Simulation summary

Q: What does r2SCAN with HSE06 band edges give for the titanium trialuminide/alumina interface (remark: a learned potential made the glass; doubtful)?
A: The hole barrier is 4.58 eV.